DFT results

cubic K2AuScCl6 (space group Fm-3m) | LAK | hole effective mass (harmonic mean over directions) 0.899 m_0
Pb2InNbO6 (space group Pmm2) | PBE | hole effective mass (harmonic mean over directions) 0.690 m_0